1. amorphous SiCN:H dielectric whose H atomic fraction is 39% (represented by Si36N22C28H54), reaction Si-H + CH3OH → Si-OCH3 + H2 of one molecule with one Si-H bond, at one 1.5 Å bond picked as typical, with the attacked Si bonded to 1 H, 1 N and 2 C, and the leaving H to 1 Si: r²SCAN+rVV10 (remark: this method missed its lab check on reaction energies; the glass is a bond-switching model) Gibbs free energy of reaction at 25 °C with the byproduct released to the gas phase and each gas at 1 bar -1.10 eV, Gibbs free energy of reaction at 400 °C with the byproduct released to the gas phase and each gas at 1 bar -0.93 eV, Gibbs free energy of reaction at 900 °C with the byproduct released to the gas phase and each gas at 1 bar -0.76 eV